Compound	Case	Method	Remark	Migration energy for a single jump over the shortest distance (3.58 Å) [eV]
YOF	Y migration by the vacancy mechanism, rhombohedral, charge -3	RPA+ on HSE06's orbitals	not checked against measurements	3.39